r²SCAN+rVV10 run on Sn₂S [Cmcm, orthorhombic], (0 1 0)-oriented surface finished: surface energy = 0.16 J/m²
r²SCAN run on VCoB₃ [Cmcm, orthorhombic], (0 1 0)-oriented surface, spin-restricted finished: surface energy = 2.73 J/m²
r²SCAN run on YAlTe₃ [Ama2, orthorhombic], (0 1 0)-oriented surface finished: surface energy = 0.01 J/m²
r²SCAN run on MgCd₃Se₄ [I4̄2m, tetragonal], (1 0 2)-oriented surface finished: surface energy = 0.41 J/m²